First-principles data

compound & symmetry & case & functional & remark & result & expt. \\
\hline
Sr3MnO & Pm-3m & - & r2SCAN+SOC & - & near-Fermi-level density of states (DOS, window half-width ≈ 0.2 eV) 0.744 states/eV per atom; maximum spin magnetic moment on a single atom 4.489 μ_B; maximum absolute site-resolved orbital moment m_orb 0.001 μ_B & - \\
ZrPtAl & P-62m & -1% uniaxial strain along [1-100] & CHGNet 0.3.0 (machine-learned potential) & - & V/N 18.0 Å³ per atom & - \\
monoclinic PdTe₅ & C2/m & -1% (001) biaxial strain & DFT (PBEsol) & doubtful: it relaxed to a cell whose proportions differ from the given one's by over 8% & R at 589 nm 80.82 %; refractive index n (λ = 589 nm) 1.753; extinction coefficient k at 589 nm 5.383; refractive index n (λ = 193 nm) 1.785; extinction coefficient k at 193 nm 1.654 & - \\
tetragonal Ta₂MnIn & P4/mmm & cell parameters taken from Hf₂MnIn & PET-OMat-S (machine-learned potential) & - & elastic stiffness coefficient c11 101.8 GPa; elastic stiffness coefficient c12 8.07 GPa; elastic stiffness coefficient c13 108.5 GPa; elastic stiffness coefficient c33 73.63 GPa; elastic stiffness coefficient c44 34.27 GPa & - \\
monoclinic C₄H₉N₅ & C2/c & ε_biax = -1.5% in the (001) plane, all other strains zero & r2SCAN+D3(BJ) & doubtful & hole effective mass mh* harmonically averaged over directions 3.712 mₑ & - \\
trigonal In₆P₄AsSb & P3m1 & at p = 1.5 GPa & mBEEF & - & V/N 27.0 Å³ per atom & - \\
triclinic C₂₃H₁₂F₃NO₆Te₄ & P1̄ & - & MS-B86bl & doubtful: it includes the strain energy of another functional's geometry & formation energy from the elements -0.20 eV atom⁻¹ & - \\
rhombohedral Ge₃Si₆C & R3m & - & DFT-LDA & - & near-Fermi-level density of states (DOS, window half-width ≈ 0.2 eV) 0.072 states/eV per atom & - \\
trigonal CoCu₂ & P3̄m1 & - & PET-OMat-S (machine-learned potential) & - & lowest q = 0 optical phonon frequency ν_opt (minus sign if imaginary) 101.3 cm⁻¹ & - \\
orthorhombic Co₅Ge₃ & Cmmm & +1.2% (010) biaxial strain & DFT (PBEsol) & - & near-Fermi-level density of states (DOS, window half-width ≈ 0.2 eV) 0.666 states/eV per atom; spin polarisation near the Fermi level -7.57 %; maximum spin magnetic moment on a single atom 0.515 μ_B; strain energy 3.493 meV atom⁻¹; half-trace of the in-plane stress tensor (compression negative) 4.199 GPa & - \\
D022 Ni₃Al & - & - & PET-OMat-S (machine-learned potential) & - & incompressibility 181 GPa & Ni3Al (Pm-3m): bulk modulus = 174 GPa \\
ScIn3N4 & P-43m & - & HSE06 hybrid DFT & - & ρ 6.073 g/cm^3; mean nearest-neighbour (NN) spacing 2.124 Å; lattice constant a 4.957 Å; average distance from the In site to its 4 nearest neighbors 2.162 Å & - \\